crystal & symmetry & method & remark & energy of mixing from Hg2GeTe4 and Cd2GeTe4 in the I-42m structure [meV/atom] \\
\hline
HgCdGeTe$_4$ & C2 & r2SCAN+rVV10 & doubtful: it includes the strain energy of another functional's geometry & 1.208 \\